Relaxed structures from a DFT study of the aqueous cleavage of the W-O bond of WO2(OH)-OWO2OH (a cluster model of WO3) by H3PO4; 3 further explicit waters

They can include metastable forms and fragments. Learned potentials proposed many of the starting structures.

An intermediate (11 H, 14 O, 1 P and 2 W atoms, singlet), relaxed in B3LYP-D4 in a continuum of water:
28
pbc="F F F"
O 4.123 -0.742 0.892
W 2.665 -1.242 0.105
O 2.714 -0.459 -1.466
O 3.276 -3.026 -0.301
O 1.426 0.015 0.919
W -0.266 0.651 1.39
O 0.119 1.701 2.709
O -0.946 -0.787 2.102
O -2.313 1.378 1.272
O 0.738 0.942 -2.448
P -0.456 1.123 -1.465
O -0.91 -0.175 -0.807
O -1.521 1.81 -2.374
O -0.12 2.014 -0.246
O -3.276 2.89 -0.728
O 1.905 -2.332 1.991
O 0.715 -2.246 -0.65
H 2.678 -3.607 -0.799
H -2.662 1.996 0.568
H 1.512 0.388 -2.099
H 0.017 -1.55 -0.794
H -2.26 2.25 -1.849
H -2.994 0.702 1.422
H -3.183 3.853 -0.626
H -4.222 2.734 -0.89
H 1.01 -2.072 2.278
H 0.321 -2.905 -0.057
H 1.909 -3.303 1.953

An intermediate (11 H, 14 O, 1 P and 2 W atoms, singlet), relaxed in B3LYP-D4 in a continuum of water:
28
pbc="F F F"
O 3.547 -0.612 1.131
W 2.214 -1.058 0.121
O 2.542 -0.275 -1.414
O 2.808 -2.866 -0.193
O 0.902 0.216 0.756
W -0.426 1.317 1.445
O 0.48 2.717 1.92
O -0.808 0.534 2.953
O -2.311 2.428 1.629
O 0.846 1.492 -2.421
P -0.641 1.367 -1.916
O -1.147 -0.045 -1.993
O -1.433 2.369 -2.853
O -0.791 1.991 -0.527
O -1.98 -0.196 0.599
O 1.112 -2.166 1.831
O 0.364 -1.966 -0.919
H 2.26 -3.415 -0.776
H -2.59 2.876 0.81
H 1.489 0.81 -2.06
H -0.198 -1.282 -1.378
H -1.46 2.122 -3.794
H -3.075 1.907 1.934
H -1.874 -0.322 -0.375
H -1.907 -1.076 1.002
H 1.625 -2.826 2.326
H -0.232 -2.451 -0.326
H 0.684 -1.589 2.488

An intermediate (11 H, 14 O, 1 P and 2 W atoms, singlet), relaxed in B3LYP-D4 in a continuum of water:
28
pbc="F F F"
O 3.597 -0.486 1.081
W 2.263 -1.02 0.117
O 2.557 -0.329 -1.467
O 2.891 -2.832 -0.089
O 0.934 0.269 0.685
W -0.418 1.363 1.337
O 0.45 2.809 1.735
O -0.76 0.637 2.884
O -2.324 2.442 1.503
O 0.83 1.359 -2.533
P -0.648 1.232 -2.021
O -1.145 -0.186 -1.998
O -1.364 2.129 -3.114
O -0.818 1.926 -0.662
O -1.957 -0.21 0.588
O 1.201 -2.034 1.912
O 0.415 -2.028 -0.835
H 2.348 -3.436 -0.62
H -2.607 2.887 0.684
H 1.488 0.707 -2.143
H -0.171 -1.384 -1.318
H -2.309 2.294 -2.953
H -3.081 1.907 1.802
H -1.851 -0.38 -0.381
H -1.865 -1.067 1.034
H 1.735 -2.648 2.443
H -0.157 -2.496 -0.206
H 0.767 -1.425 2.534

The products' complex (11 H, 14 O, 1 P and 2 W atoms, singlet), relaxed in B3LYP-D4 in a continuum of water:
28
pbc="F F F"
O -3.376 3.558 -2.158
W -2.193 2.541 -1.4
O -2.608 2.419 0.405
O -2.246 0.864 -2.226
O -0.608 3.244 -1.596
W -0.323 -2.087 -0.225
O -1.842 -2.465 -0.946
O -0.236 -3.124 1.16
O 1.091 -2.873 -1.233
O 0.426 -0.195 3.088
P 0.17 0.589 1.77
O -0.436 -0.376 0.69
O 1.592 0.99 1.242
O -0.747 1.735 2.022
O 1.502 1.541 -1.301
O 0.035 -0.563 -1.922
O 1.805 -2.35 2.91
H -1.443 0.277 -2.151
H 1.514 -3.666 -0.866
H 1.014 -1.035 3.043
H 1.18 -2.853 2.344
H 1.625 1.254 0.266
H 2.302 1.786 -1.792
H 0.838 2.261 -1.446
H 0.676 0.187 -1.73
H 0.314 -0.963 -2.763
H 1.852 -2.839 3.747
H -1.879 2.144 1.068

The products' complex (11 H, 14 O, 1 P and 2 W atoms, singlet), relaxed in B3LYP-D4 in a continuum of water:
28
pbc="F F F"
O -3.073 0.527 3.727
W -1.955 0.712 2.419
O -1.636 -0.853 1.695
O -0.384 1.426 3.121
O -2.736 1.838 1.171
W 2.097 0.47 0.215
O 1.871 1.227 1.773
O 2.997 1.609 -0.719
O 3.559 -0.714 0.57
O -0.016 1.944 -2.758
P -0.694 1.071 -1.626
O 0.268 0.991 -0.421
O -2.009 1.673 -1.283
O -0.78 -0.372 -2.245
O 1.896 -0.929 -1.615
O 0.93 -1.34 0.95
O -2.113 -2.002 -0.807
H 0.488 1.353 2.627
H 3.415 -1.453 1.184
H 0.889 1.685 -3.01
H 2.562 -0.779 -2.306
H -2.455 1.795 0.189
H 1.023 -0.955 -2.062
H -1.739 -2.897 -0.806
H 0.927 -2.12 0.373
H -0.012 -1.177 1.21
H -2.009 -1.673 0.113
H -1.31 -1.059 -1.678

The reactants' complex (11 H, 14 O, 1 P and 2 W atoms, singlet), relaxed in B3LYP-D4 in a continuum of water:
28
pbc="F F F"
O 0.099 -3.658 1.152
W -0.434 -2.028 0.951
O 0.485 -1.122 2.143
O -2.118 -2.249 1.864
O 0.654 -1.559 -0.611
W 1.287 -0.206 -1.722
O 1.897 -0.808 -3.229
O 2.711 0.326 -0.851
O 0.34 1.41 -1.923
O 2.598 2.175 0.984
P 1.175 2.304 1.63
O 1.025 1.289 2.802
O 1.23 3.656 2.439
O 0.076 2.22 0.62
O -0.895 -0.903 -2.804
O -1.762 -2.511 -0.815
O -1.465 0.013 0.499
H -2.675 -1.457 1.941
H 0.256 1.897 -1.056
H 2.676 1.458 0.276
H 0.801 0.328 2.538
H 1.347 4.461 1.904
H -0.744 -1.367 -3.644
H -1.458 -0.142 -3.024
H -1.568 -1.959 -1.617
H -2.72 -2.473 -0.659
H -1.924 0.079 -0.353
H -0.895 0.823 0.566
